Computed values

At the r2SCAN+rVV10 level, a surface O atom (bonded to Si, and to Al of the adsorbate; 0.3 Å below the adsorbate-free surface's top heavy atom) beside the adsorbed product of the step O-H* + AlMe2Cl → O-AlMeCl* + CH4 on (101) surface of α-cristobalite SiO2 with a single-silanol density of 4.9 nm⁻² (adsorbed at an areal density of 0.61/nm²) (remark: the product may have lower forms) shows an interatomic distance between bonded O and Si atoms of 1.59 Å and an interatomic distance of the O-Al bond (substrate to adsorbate) of 1.73 Å. At the ωB97M-V with measured sublimation enthalpies level, the reaction Ru(acac)3(g) + 3/2 Si2H6(g) → Ru(s) + 3 SiH3OC(CH3)(CHC(CH3)(O))(g) (acac: acetylacetonate) (remark: this method missed its lab check) shows a ΔH_rxn(298 K) of -2.43 eV. At the transition-state theory on ωB97M-V//r2SCAN+rVV10 level, the reaction Ru(tmm)(CO)3 → Ru(tmm)(CO)2* + CO (Ru(tmm)(CO)3 = tricarbonyl(trimethylenemethane)ruthenium) at a full inhibitor layer of butanethiol (bound by BuSH + OH* → C4H9S* + H2O; 3.0 per nm²) on m-ZrO2(-111) hydroxylated with 4.5 bridging OH nm⁻² (1.33 nm² slab cell, gas phase at 10 Pa) (remark: not checked against measurements; an unconfirmed saddle; with estimated vibrations) shows a log k (base 10, k in s⁻¹) for the surface reaction from the adsorbed state at 250 °C of -6.0. At the ωB97X-D3(BJ) level, the transition state of the gas-phase silylation Ir(C2H4)2Cp + SiH4 → Ir(C2H4)2(SiH3) + CpH (step 1 of the 2-step singlet mechanism) shows an iridium–carbon distance for the bond that the reaction cleaves of 2.16 Å, an Ir-C MBO (bond broken on reaction) of 1.63, a hydrogen–silicon distance for the bond that the reaction cleaves of 1.51 Å, a H-Si MBO (bond broken on reaction) of 0.82, a d(Ir–Si) for the bond formed by the reaction of 2.95 Å and a Mayer bond index of the Ir-Si bond that the reaction creates of 0.19. At the RPBE level, a single Ru adatom on Mo(110) with Au in a quarter of its top layer (remark: not checked against measurements; the added element's arrangement is assumed) shows a hopping barrier along the easiest diffusion direction of 1.359 eV and an activation energy for adatom exchange with a surface atom of 0.687 eV. At the PBEsol (partly with r2SCAN force constants) + T-matrix and Boltzmann transport level, interstitial lithium in silicon (charge state +1, free-carrier scattering neglected, defect concentration 1 × 10²⁰ cm⁻³) (remark: the same calculation in r2SCAN missed its lab check on dopants that give free carriers) shows a lattice thermal conductivity (T = 300 K, boundary mean free path Λb = 20 nm) of 13.1 W m-1 K-1, a lattice thermal conductivity (T = 300 K, boundary mean free path Λb = 100 nm) of 29.0 W m-1 K-1 and a lattice thermal conductivity (T = 300 K, boundary mean free path Λb = 1000 nm) of 58.2 W m-1 K-1. According to r2SCAN, an O atom (bonded to 2 In and 2 Zn; 2.90 Å from the defect) at an O vacancy (charge +2; the missing O was bonded to 2 In and 1 Zn; nearest metals In at 2.3 Å, In at 2.4 Å, Zn at 2.8 Å, In at 2.8 Å and In at 3.1 Å) in amorphous oxide with a metal composition of In:Ga:Zn = 2:1:2 (remark: not checked against measurements; a learned potential made the glass; without the cell's charged background, about 0.2 eV higher per unit of positive charge; with the core hole its sign may differ) has an initial-state chemical shift of the O 1s binding energy from its mean in the defect-free film of 0.41 eV and an initial-state O 1s core-level binding energy shift relative to the same atom in the defect-free structure of 0.65 eV. At the LDA on r2SCAN geometries level, the intrinsic-type stacking fault on the (111) plane of boron arsenide (F-43m, No. 216) shows a fault-induced potential step ΔV (electron potential energy), crossing towards the cation face of -0.061 eV. According to r2SCAN, Se on O's site in β-Ga2O3 (C2/m) (in its lowest form at each charge) (remark: not checked against measurements) has a relaxation volume in charge state +2 with the Fermi level at the valence band maximum of 13.4 Å^3, a V_rel (q = +2, EF = CBM) of 27.8 Å^3, a rate of change of the formation energy with equibiaxial tensile strain in (001), charge +2, Fermi level at the top of the valence band of -130 meV/% and a formation energy strain slope, uniaxial tension ∥ [100], q = +2, EF − E_VBM = 0 of 21 meV/%. At the PBE0-D3(BJ)//ωB97X-D3(BJ) level, gaseous AlBr3 (name: aluminium tribromide) (remark: not checked against measurements) shows an EA (vertical) of 0.39 eV, an EA_ad of 1.63 eV and an anion VDE of 2.75 eV. According to scalar-relativistic Hartree-Fock, an isolated pair of neutral Cl and Pt atoms (lowest electronic state found, head-on collision, by centre-of-mass energy) (remark: not checked against measurements; lacks spin-orbit coupling, which matters here) has a distance of closest approach at 1 eV of 1.805 Å, a distance of closest approach at 3 eV of 1.712 Å, a distance of closest approach at 10 eV of 1.539 Å, a distance of closest approach at 30 eV of 1.325 Å and a distance of closest approach at 100 eV of 1.066 Å. According to HSE06 on r2SCAN geometries, an O atom (bonded to 3 In and 1 Zn; 2.98 Å from the defect) at an O vacancy holding two H (charge 0; as two H on metals; the missing O was bonded to 2 In and 1 Zn; nearest metals In at 2.1 Å, In at 2.1 Å, Zn at 2.2 Å, In at 3.2 Å and Zn at 3.2 Å) in amorphous In-Ga-Zn oxide (In:Ga:Zn = 5:1:3) (remark: such values missed their lab check; a learned potential made the glass; the sign means little, as η is near 1) has a nuclear quadrupole coupling constant C_Q of ¹⁷O of 2.14 MHz. According to HSE06 on r2SCAN geometries, InGaZnO4 (R3m) containing 1.4×10²¹ cm⁻³ of Si_Zn defects (11.1% of Zn sites) (ordered uncharged dopants in a crystal with separate gallium and zinc layers, r2SCAN-optimized lattice of the undoped material, spin-orbit effects ignored) (remark: not checked against measurements) has a number of free electrons per dopant atom of 2 and a calculated bandgap of the undoped material of 2.995 eV. According to r2SCAN with half a core hole, an O atom (neighbours Zn at 1.88 Å (which has 4 O), Zn at 1.94 Å (3 O), In at 2.11 Å (5 O), Zn at 2.41 Å (5 O); 3.21 Å from the defect) at an O vacancy (charge 0; the missing O was bonded to 1 Ga and 3 Zn; nearest metals Zn at 1.5 Å, Zn at 1.6 Å, Zn at 1.9 Å, Ga at 2.6 Å and Zn at 3.1 Å) in amorphous oxide with a metal composition of In:Ga:Zn = 1:3:6 (remark: such values missed their lab check; a learned potential made the glass; includes a lasting rearrangement of the glass) has a chemical shift of the O K absorption edge onset vs. the same atom with the defect absent of -0.87 eV and a shift in the center of gravity of the O K-edge absorption relative to the same atom without the defect of -0.11 eV. According to r2SCAN with HSE06 band edges, interstitial carbon in ordered In0.125Al0.875N (Cm, No. 8) (alloy with an ordered atomic arrangement) (remark: a lower state may be missing; the host's gap may be too narrow) has a transition level ε(+2/+1) measured from the VBM of 1.92 eV, a transition level ε(+2/+1) measured down from the CBM of 2.61 eV, a transition level ε(+1/0) measured from the VBM of 2.75 eV, a transition level ε(+1/0) measured down from the CBM of 1.78 eV, a transition level ε(0/−1) measured from the VBM of 3.77 eV and a transition level ε(0/−1) measured down from the CBM of 0.76 eV. At the r2SCAN + Boltzmann transport with a constant mean free path level, InPtLa (P-62m, No. 189) (at the r2SCAN equilibrium geometry) (remark: this method missed its lab check) shows a 295 K Hall concentration (unsigned, from the mean Hall coefficient) of 2.73 ×10²² cm⁻³ and a Hall mobility per nm of mean free path at 295 K of 1.23 cm2/V·s. According to PBE0-D3(BJ), the gas-phase reaction B(NEtMe)3 + HF → BF(NEtMe)2 + HNEtMe has an absolute wavenumber of the transition state's imaginary normal mode of 391 1/cm, a RTS(F-H) for bond breaking of 1.427 Å, a RTS(B-N) for bond breaking of 1.582 Å, a dTS(N-H), forming bond of 1.095 Å and a dTS(B-F), forming bond of 2.101 Å. According to B2GP-PLYP-D3(BJ)//ωB97X-D3(BJ), the gas-phase dissociative ionization e⁻ + HfCp(OH)3 → HfCp(OH)2 + OH⁺ + 2 e⁻ (remark: not checked against measurements) has a reaction threshold energy from thermochemistry at 0 K of 18.31 eV. At the r2SCAN level, interstitial H in zinc-blende CdTe (F-43m) (charge -1, C2v symmetry, local vibrational mode: the highest of 3, an asymmetric Cd-H-Cd stretch) shows a KE(defect H)/KE(mode) of 1 and a displacement angle θ relative to ⟨110⟩ (defect H) of 3 °. At the ωB97M-V//ωB97X-D3(BJ) level, the gas-phase dissociation PO2F⁻ → POF + O⁻ (remark: not checked against measurements) shows an E_diss at 0 K of 5.02 eV. At the LAK on r2SCAN geometries level, an O atom (bonded to 2 In and 1 Ga; 3.89 Å from the defect) at interstitial H (charge -1; as a hydroxyl; nearest metals Ga at 2.4 Å, Zn at 2.6 Å, In at 2.8 Å, Ga at 3.1 Å and Zn at 3.3 Å) in a-InGaZnO4 (remark: such values missed their lab check; a learned potential made the glass; metals trap two of the electrons, and in HSE06 such forms are almost never as stable as charge +1; includes a lasting rearrangement of the glass; the sign means little, as η is near 1) shows a nuclear quadrupole coupling constant C_Q of ¹⁷O of -3.69 MHz. According to PBE0-D3(BJ) on r2SCAN+rVV10 geometries, the reaction Si-C + H2 → Si-H + H-C of one molecule with one Si-C bond in amorphous SiBCN with 8% H (modelled as Si28B24N54C8H10) (at one 1.9 Å bond picked as typical, with the attacked Si bonded to 2 N and 2 C, and the leaving C to 2 B and 2 Si at angles of 95°, 115° and 130° to the bond) (remark: not checked against measurements; the glass is a bond-switching model; this glass's gap and easiest reactions may be those of defects) has a reactant complex energy with respect to the isolated molecule and the empty glass of 1.92 eV. At the PBEsol level, Hf on Ga's site in zinc-blende GaAs (F-43m) (charge +1) (remark: from a small supercell, whose images affect the defect strongly) shows an on-site IFC of Hf (isotropic) of 13.4 eV/Å². According to r2SCAN, a Si monovacancy near the interface between SiO2 and Si(110) (8.6 Å into the Si from interface 1, at a site bonded to 4 Si) (remark: one site in one model; one charge is only metastable; the same calculation in HSE06 missed its lab check) has an Et − Ev (+2/+1), Si of -0.28 eV and an Et − Ev (+1/0), Si of -0.01 eV.